DFT results

Within HSE06, tetragonal Al4Co5Si in P4/mmm (remark: doubtful) is found to have a formation energy of -0.50 eV per atom.
Within PBEsol, monoclinic Te2AsPSe in C2/m (remark: doubtful: the gap is so narrow that the bands may be inverted) is found to have an electron band mass of 0.09 mₑ.
Cu2As in P4/nmm was studied in r2SCAN+rVV10, where its density of states N(E) averaged over approximately EF ± 0.2 eV equals 0.337 states/eV per atom.
IrAgZn4Si2 in P-6m2 (on the lattice of IrRhZn4Si2) was studied in PBEsol, where its mean NN distance equals 2.471 Å and its average distance from the Ag site to its 11 nearest neighbors equals 2.635 Å.
orthorhombic W2TiCN2 in Amm2 was studied in LAK, where its density of states N(E) averaged over approximately EF ± 0.2 eV equals 0.042 states/eV per atom.
Within r2SCAN, rhombohedral La4Ba2SO7 in R3m (+4.5% biaxial strain in the (0001) plane, other dimensions held) is found to have a lowest optical-branch frequency at the BZ center (negative for an imaginary mode) of 46.76 cm⁻¹.
Within vdW-DF3-opt1, cubic ZrHf3N in Pm-3m is found to have a density of states N(E) averaged over approximately EF ± 0.2 eV of 0.797 states/eV per atom, a polycrystalline shear modulus in the Voigt-Reuss-Hill approximation of 82.26 GPa, an E_VRH of 209.7 GPa, a c11 of 241.1 GPa, a c12 of 112.1 GPa and a c44 of 96.79 GPa.
Within PBEsol, orthorhombic NiSc2As in Amm2 (-2% biaxial strain in the (001) plane) is found to have a lowest optical-branch frequency at the BZ center (negative for an imaginary mode) of 137.2 cm⁻¹.
Within PBEsol, orthorhombic ordered SrRu2SiAs0.5P0.5 in Amm2 (-1% uniaxial strain along [010]) is found to have a lowest optical-branch frequency at the BZ center (negative for an imaginary mode) of 119.4 cm⁻¹.
Ba3ZrAl2O9 in P-3m1 was studied in optB88-vdW, where its cell volume per atom equals 13.2 Å³ per atom.
triclinic ordered Al0.25Ga0.75P0.25As0.5Sb0.25 in P1 was studied in GFN1-xTB (tight binding), where its K0 equals 62 GPa.
Within r2SCAN, LiCdInSe3 in Cm (+2.4% biaxial strain in the (001) plane, other dimensions held) is found to have a static dielectric constant ε0 of 9.4.
AuGaTe2 in I-42d was studied in BEEF-vdW, where its lowest optical-branch frequency at the BZ center (negative for an imaginary mode) equals 12.26 cm⁻¹.
Within r2SCAN, Lu3Sb2S in P-3m1 is found to have a formation energy of -1.47 eV per atom.
Within PBEsol, rhombohedral CaSb2TiO6 in R3 is found to have a lowest optical-branch frequency at the BZ center (negative for an imaginary mode) of 72.77 cm⁻¹, a mean electronic dielectric constant ε∞ of 5.412, a mean long-wavelength refractive index of 2.326 and a ne − no of -0.206.
Within PBEsol, tetragonal ZnMoSc2 in P4/mmm (remark: without LO-TO splitting) is found to have a maximum zone-center phonon frequency (no LO-TO splitting) of 249 cm⁻¹.
orthorhombic ordered Cd0.4Hg0.6S0.6Se0.4 in Imm2 (+1.2% biaxial strain in the (001) plane) was studied in PBEsol, where its lowest optical-branch frequency at the BZ center (negative for an imaginary mode) equals 22.92 cm⁻¹.
rhombohedral CuIr2Ba in R3m was studied in MACE-MPA-0 (machine-learned potential) (remark: without LO-TO splitting), where its maximum zone-center phonon frequency (no LO-TO splitting) equals 192 cm⁻¹.
Within r2SCAN+D3(BJ)-ATM+SOC, rhombohedral Sn2VS3Se3 in R3 (+2.4% biaxial strain in the (0001) plane, other dimensions held) is found to have a density of states N(E) averaged over approximately EF ± 0.2 eV of 0.286 states/eV per atom, a total energy per atom referenced to zero strain of 12.33 meV atom⁻¹ and a mean in-plane normal stress in the tension-positive convention of 3.352 GPa.
Within B3LYP+SOC, monoclinic LuBS3 in C2/m is found to have a computed band gap of 2.81 eV.
Within LDA, ScRhCu2 in P4/mmm (remark: without LO-TO splitting) is found to have a maximum zone-center phonon frequency (no LO-TO splitting) of 271 cm⁻¹.
cubic ordered Hf0.5Zr0.5Ni2 in F-43m was studied in TM, where its density of states N(E) averaged over approximately EF ± 0.2 eV equals 0.809 states/eV per atom.
Within r2SCAN, hexagonal CoTiSi in P-62m (-1.2% uniaxial strain along [11-20]) is found to have a mean strain normal to the load axis of 0.333 %.
Ti2NbC2Si in P63mc was studied in PBEsol, where its density of states N(E) averaged over approximately EF ± 0.4 eV equals 0.311 states/eV per atom, its polycrystalline shear modulus in the Voigt-Reuss-Hill approximation equals 130.6 GPa, its E_VRH equals 325.7 GPa, its c11 equals 351.4 GPa, its c12 equals 130.3 GPa and its c13 equals 149.1 GPa.
Within optPBE-vdW, trigonal ordered Sr0.5Ca0.5AgGa in P-3m1 is found to have a computed band gap of 0.00 eV.
Al4P3As in R3m (-1.5% biaxial strain in the (0001) plane, other dimensions held) was studied in RS-DDH, where its computed band gap equals 1.98 eV.
Within HSE06, monoclinic Cu3Co3La3CaLi2 in C2 is found to have a cell volume per atom of 20.9 Å³ per atom.
rhombohedral TaSc6O12 in R-3 was studied in TM (remark: doubtful: the average over energy may be far from the value at the Fermi level itself, and can even change the other way), where its density of states N(E) averaged over approximately EF ± 0.4 eV equals 0.591 states/eV per atom.
rhombohedral FeInLa2O6 in R-3 was studied in optB88-vdW+SOC (remark: not the ground state), where its largest atomic spin magnetic moment equals 3.945 Bohr magnetons and its maximum magnitude of the site-projected orbital moment equals 0.022 Bohr magnetons.
tetragonal Ir4ScY3 in P4/mmm was studied in r2SCAN+SOC, where its density of states N(E) averaged over approximately EF ± 0.2 eV equals 0.295 states/eV per atom.
Within r2SCAN+rVV10, monoclinic In3Tl2Cl2Br3 in Cm is found to have a cell volume per atom of 33.8 Å³ per atom.
trigonal NbTaHfC3 in P3m1 was studied in PBEsol, where its c33 equals 548.6 GPa, its c44 equals 249.3 GPa, its direction-averaged ωp equals 5.768 eV, its ωp (basal plane) equals 5.924 eV, its c-axis Drude plasma frequency equals 5.444 eV and its mean ρ0 × λ over crystal directions equals 11.03 10⁻¹⁶ Ω m².